Computed values

ZrTi2VSi4 [Pmm2] by r²SCAN → energy of formation -0.46 eV per atom